Calculated properties

DFT-r2SCAN run on Ag segregated at the Σ9 (114)[1-10] symmetric tilt grain boundary in bcc Mo, substitutional at a Mo site 2.1 Å from the GB plane, one solute per 0.84 nm² (remark: this method missed its lab check) finished: segregation energy from a substitutional site in bulk Mo (negative if bound) = -0.63 eV